hcp Ba in P6$_3$/mmc, #194, (0001) slab, 3.6 Å film by r2SCAN+D3(BJ) (remark: doubtful) => work function 2.1 eV; vs measured: Ba (phase not stated): work function 2.52 eV (mean of literature values, surface cleanliness less certain)
InSn$_3$Bi in P2$_1$/m, #11, (001) slab, 8.7 Å film by hybrid DFT (HSE06) => work function 4.2 eV